First-principles data

## further H atom added to Ru(0001) with an existing H coverage of 7.5 atoms nm⁻², A = 1.59 nm²
r²SCAN+rVV10//rev-vdW-DF2 results
remark: the same calculation in rev-vdW-DF2 missed its lab check on clean surfaces; the clean surface's cell may differ in width
change in adsorption energy relative to the clean surface (positive = weaker binding): 0.07 eV

## solution-phase equilibrium [Ga(C4H4O6)(H2O)4]⁺ ⇄ [Ga(C4H3O6)(H2O)3] + H⁺ + H2O (solvent: water), ligand, in any protonation state: L-tartrate
PBE0-D3(BJ)/SMD//B3LYP-D4 with 12 explicit outer waters results
remark: the same calculation in ωB97M-V/SMD missed its lab check; the method's mean absolute error on like measurements is 2.2 log units
−log Ka at 25 °C: 0.5

## CaAu4Cd2 intermetallic (space group I4/mmm, #139), r2SCAN-optimized geometry
r²SCAN+SOC results
specific Sharvin conductance, (001) plane: 0.406 ×10¹⁵ S/m²
specific Sharvin conductance, (100) plane: 0.457 ×10¹⁵ S/m²
specific Sharvin conductance, (110) plane: 0.451 ×10¹⁵ S/m²
specific Sharvin conductance, (101) plane: 0.426 ×10¹⁵ S/m²
specific Sharvin conductance, (111) plane: 0.436 ×10¹⁵ S/m²

## corundum (Al2O3), zinc substitutional on aluminum, defects of charge -1 at 1 × 10²⁰ cm⁻³, no scattering by free electrons or holes
PBEsol (partly with r²SCAN force constants) + T-matrix and Boltzmann transport results
remark: the same calculation in r2SCAN missed its lab check on dopants that give free carriers; the defect's scattering is probably a little low
⟨τph-def⁻¹⟩ at 2 THz (IFC perturbation only): 0.14 ns⁻¹
⟨τph-def⁻¹⟩ at 3 THz (IFC perturbation only): 0.74 ns⁻¹
⟨τph-def⁻¹⟩ at 4 THz (IFC perturbation only): 2.7 ns⁻¹
⟨τph-def⁻¹⟩ at 6 THz (IFC perturbation only): 47 ns⁻¹
⟨τph-def⁻¹⟩ at 8 THz (IFC perturbation only): 70 ns⁻¹
⟨τph-def⁻¹⟩ at 12 THz (IFC perturbation only): 97 ns⁻¹

## β-Si3N4(0001) with 6.0 NH2 and 6.0 NH per nm², N atom (in CH5InN; bonded to 2 H and In; accepting 2 H bonds from N) of the adsorbed product of the step N-InMe2* + NH3 → N-InMe(NH2)* + CH4 (earlier: InMe3 binds at N-H and loses Me as CH4), coverage 0.67 per nm²
r²SCAN ΔSCF on r²SCAN+rVV10 geometries results
remark: not checked against measurements; the product may have lower forms
N 1s binding energy shift relative to N bonded to 3 H in gas-phase NH3: -3.89 eV
initial-state component of the N 1s binding energy shift with respect to N coordinated by 3 H atoms in gaseous NH3: -1.17 eV
N 1s BE shift due to final-state effects, referenced to N with 3 bonded H neighbors in NH3 vapor: -2.72 eV

## amorphous multicomponent oxide with In, Ga and Zn cations in a mole ratio of 4:2:3, Ga atom (bonded to 4 O; 2.66 Å from the defect) at interstitial H (charge -1; as a hydroxyl; nearest metals Zn at 2.7 Å, Ga at 2.7 Å, Zn at 2.7 Å, In at 2.8 Å and In at 3.0 Å)
r2SCAN results
remark: not checked against measurements; a learned potential made the glass; metals trap two of the electrons, and in HSE06 such forms are almost never as stable as charge +1; includes a lasting rearrangement of the glass; without the cell's charged background, about 0.2 eV higher per unit of positive charge; with the core hole its sign may differ
ΔEB(Ga 1s, initial state) with respect to the pristine-film Ga average: 0.25 eV
change in the atom's initial-state Ga 1s binding energy on introducing the defect: 0.15 eV

## electron-attachment-induced cleavage of vapor-phase TeOF3 into neutral TeF3 and the atomic oxygen anion
ωB97M-V//ωB97X-D3(BJ) results
remark: not checked against measurements
thermochemical threshold at 0 K: 1.45 eV

## amorphous multicomponent oxide with In, Ga and Zn cations in a mole ratio of 1:1:2, O atom (bonded to 1 Ga and 3 Zn; 2.71 Å from the defect) at interstitial H (charge -1; as a hydroxyl; nearest metals Zn at 2.3 Å, Zn at 2.4 Å, In at 2.5 Å, Ga at 2.6 Å and Ga at 2.8 Å)
LAK on r²SCAN geometries results
remark: such values missed their lab check; a learned potential made the glass; it may ionize in a larger cell; metals trap two of the electrons, and in HSE06 such forms are almost never as stable as charge +1
¹⁷O QCC (C_Q): -2.79 MHz

## a free-standing (001) film of 8 cation layers cut from polar orthorhombic (Pca21) ZrO2, polar axis c, 1×2 cell, with 1 × (O²⁻ added on the positive face and O²⁻ taken off on the negative face) per 53 Å² cell
r²SCAN+rVV10 results
remark: the same calculation in HSE06 missed its lab check; the k-mesh can miss a band edge
ionisation potential from the bulk valence band maximum at the positively polarised face: 7.72 eV
bulk-referenced IP on the negative side of the polarization: 7.86 eV

## bare W(110) slab, C atom (in CO; bonded to O, and to 3 W of the surface) of reacted W(CO)6 (split into C5O5W (on W) and CO (on W)), surface concentration Γ = 0.88 nm⁻²
RPBE ΔSCF on r²SCAN+rVV10 geometries results
remark: its lab check passed, but had no case like this; other products may be lower
Fermi-referenced C 1s XPS binding energy calibrated to a single measured peak: 284.77 eV

## NiAl intermetallic (space group Pm-3m, #221), randomly located hydrogen interstitial defects (H_i), mean over directions with stationary atoms, 11.8 defects for every 100 sites of the host lattice
LDA + Kubo-Greenwood on PBEsol geometries results
remark: not checked against measurements
residual electrical resistivity: 15.0 μΩ cm
residual electrical resistivity normalized by defect concentration: 1.3 μΩ cm per % of sites

## the reaction CHCHCC* → C2H2* + C2* on Al/Rh-terminated RhAl(110)
RPBE//rev-vdW-DF2 results
remark: not checked against measurements
surface reaction energy ΔE, each adsorbate in its own cell: 0.08 eV